Calculated properties

At the r2SCAN ΔSCF on r2SCAN+rVV10 geometries level, a surface Hf atom (bonded to 5 O, and to F of the adsorbate; 1.4 Å below the adsorbate-free surface's top heavy atom) beside reacted XeF2 (split into Xe (on Hf) and 2 × F (on Hf)) on clean monoclinic HfO2(-111) slab (θ = 0.76 nm⁻²) (remark: its lab check passed, but had no case like this; other products may be lower; less sure for a transition metal in a compound) shows a XPS chemical shift of Hf 4f7/2 from the substrate component of 0.09 eV, an initial-state contribution to the substrate-referenced hafnium 4f7/2 binding-energy shift of -0.12 eV and a screening component of the substrate-referenced hafnium 4f7/2 binding-energy shift of 0.21 eV.